PBEsol run on supported Mo_3 cluster on surface-fluorinated α-Al2O3(0001) carrying 15.3 bridge-bonded F atoms/nm², unreacted with the surface (remark: the same calculation in r2SCAN+rVV10 missed its lab check; the flat form isn't level) finished: energy of the heaped or upright form less the flat-lying form = 0.02 eV
r2SCAN+rVV10//PBE0-D3(BJ) run on gas-phase reaction Al(CH3)I2 → AlI + CH3I (remark: the same calculation in ωB97M-V missed its lab check on main-group barriers) finished: ΔH‡(298 K), single step = 365.4 kJ mol⁻¹
HSE06 run on diamond (carbon), hydrogen on a lattice site (remark: this method missed its lab check) finished: maximum stable charge state = 1 e, lower end of the stable charge-state range = -2 e
LAK on r2SCAN geometries run on Tl-doped Si (Fd-3m, 7.7×10²⁰ cm⁻³, 1.56 at.% substitutional Tl), periodic array of neutral dopants, at the undoped r2SCAN lattice, no spin-orbit coupling (remark: not checked against measurements; the mass is rough, as the band is strongly mixed) finished: band velocity at E_F normalised to the undoped value after correction for band folding by the dopant array = 0.95